DFT results

crystal; symmetry; system; expt.; theory; result
D022 titanium trialuminide; #139; -; density = 3.3 g/cm³; r2SCAN; "density 3.42 g/cm³; cohesive energy 4.30 eV/atom; states at Fermi level 0.393 per eV per atom"
trigonal Cu2BaGeSe4; #152; -; Cu2BaGeSe4 (trigonal, P31): density = 5.451 g/cm³ (from X-ray cell); r2SCAN; "density 5.41 g/cm³; energy above competing phases 6 meV/atom; cohesive energy 3.83 eV/atom"
quaternary Heusler CoFeVSi; -; -; -; r2SCAN; "density 7.27 g/cm³; energy above competing phases 33 meV/atom; cohesive energy 5.10 eV/atom; states at Fermi level 0.29 per eV per atom"
monoclinic In7PdAg8Te8Se8; #5; -; -; r2SCAN+rVV10; "density 6.01 g/cm³; energy above competing phases 66 meV/atom; cohesive energy 3.15 eV/atom"
monoclinic MoP2O7; #5; -; -; r2SCAN+U; "density 3.71 g/cm³; energy above competing phases 20 meV/atom"
TiP-type zirconium monoarsenide; -; -; -; r2SCAN; "density 6.73 g/cm³; energy above competing phases -221 meV/atom; cohesive energy 5.61 eV/atom; states at Fermi level 0.34 per eV per atom"
triclinic SrMo2O11Se2; #2; -; -; r2SCAN+rVV10; "density 4.40 g/cm³; energy above competing phases -4 meV/atom; cohesive energy 5.04 eV/atom"
tetragonal niobium dioxide (NbO2); #88; spin polarisation off; NbO2 (tetragonal, I41/a): density = 5.9 g/cm³ (theoretical density), cohesive energy = 6.9272 eV per atom (0 K); r2SCAN; "density 5.90 g/cm³; cohesive energy 6.83 eV/atom"
hexagonal Zr2GeTe; #194; -; -; r2SCAN; "density 7.00 g/cm³; energy above competing phases -22 meV/atom; cohesive energy 5.40 eV/atom; states at Fermi level 0.29 per eV per atom"
trigonal ordered Mg0.2Zn0.8S; #156; -; -; r2SCAN; "density 3.67 g/cm³; energy above competing phases 16 meV/atom; cohesive energy 3.33 eV/atom"
triclinic AgGe12Si16As3; #1; -; -; r2SCAN; "density 3.98 g/cm³; energy above competing phases 80 meV/atom; cohesive energy 4.09 eV/atom"
trigonal SrGeTeO6; #149; -; -; r2SCAN+rVV10; "density 5.31 g/cm³; energy above competing phases -55 meV/atom; cohesive energy 4.88 eV/atom"
Zr2N; P42/mnm; -; -; r2SCAN; "density 6.74 g/cm³; energy above competing phases -34 meV/atom; cohesive energy 6.77 eV/atom; states at Fermi level 0.43 per eV per atom"
tetragonal Bi2TlCa; #123; -; -; r2SCAN+rVV10; "density 9.24 g/cm³; energy above competing phases 26 meV/atom; cohesive energy 2.88 eV/atom; states at Fermi level 0.36 per eV per atom"
Ni6SiB2; Immm; -; -; PBEsol; "density 7.97 g/cm³; energy above competing phases 28 meV/atom; states at Fermi level 0.57 per eV per atom"
monoclinic Co2Na3SbO6; #12; -; -; r2SCAN+U; "density 5.05 g/cm³; energy above competing phases -50 meV/atom"
FeSb2Se4; C2/m; -; -; r2SCAN+rVV10; "density 5.76 g/cm³; energy above competing phases 39 meV/atom; cohesive energy 3.32 eV/atom"
Cs7SrHg4Ge4Te16; P1; -; -; HSEsol; "density 6.02 g/cm³; energy above competing phases 52 meV/atom"
tetragonal Sn2CuZr; #129; -; -; r2SCAN; "density 8.11 g/cm³; energy above competing phases -4 meV/atom; cohesive energy 4.36 eV/atom; states at Fermi level 0.48 per eV per atom"
CsCl-type RhZr; -; -; -; r2SCAN; "density 9.13 g/cm³; energy above competing phases 77 meV/atom; cohesive energy 6.36 eV/atom; states at Fermi level 0.93 per eV per atom"
monoclinic Ga4SrO7; #15; -; -; r2SCAN+rVV10; "density 4.70 g/cm³; energy above competing phases 25 meV/atom; cohesive energy 5.17 eV/atom"
orthorhombic SnCoDy; #62; -; -; r2SCAN+rVV10; "density 9.17 g/cm³; energy above competing phases 53 meV/atom; states at Fermi level 0.54 per eV per atom"
monoclinic ordered Ag2MgGa0.875Al0.125F7; #12; -; -; r2SCAN; "density 5.15 g/cm³; energy above competing phases 0 meV/atom; cohesive energy 4.10 eV/atom"
tetragonal HgPd5Se; #123; -; -; r2SCAN; "density 11.61 g/cm³; energy above competing phases -18 meV/atom; cohesive energy 3.58 eV/atom; states at Fermi level 0.33 per eV per atom"